Simulation summary

OH-terminated a-MoO3 (4.1 OH/nm²) as a model for molybdenum native oxide, reaction O-H* + MoO2Cl2 → O-MoO2Cl* + HCl at a full inhibitor layer of pyridine (bound by pyridine → C5H4N* + H*; 2.0 per nm²), less one molecule per cell,, slab cell with a surface area of 1.46 nm²
functional: optB88-vdW//r2SCAN+rVV10
remark: not checked against measurements; one patch of a glass that a learned potential made
reaction energy (from the separated reactants to the separated products): -0.71 eV

pristine W(110), reaction C2H5S2* → C2H5S* + S* at a full inhibitor layer of 1,2-ethanedithiol (bound by ethanedithiol → C2H5S2* + ½ H2; 3.4 per nm²), slab cell with a surface area of 1.48 nm²
functional: r2SCAN+rVV10
remark: this method missed its lab check on layers' densities and losses; the products may lie far above their lowest places
reaction energy (to the adsorbed products): -0.81 eV